DFT results

When HfTi3C3N [R3m] is calculated with r2SCAN meta-GGA, the density of states within about 0.4 eV of the Fermi energy is 0.180 states/eV per atom.
When a neutral Fe vacancy in Cr2FeGaN [P4/mmm] (30-atom cell) is calculated with DFT (PBEsol) (remark: doubtful), the density of states within about 0.4 eV of the Fermi energy is 0.922 states/eV per atom, the spin polarization near the Fermi level is -7.94 %, the total magnetic moment per cell is 6.624 μ_B and the largest atomic spin magnetic moment is 1.223 μ_B.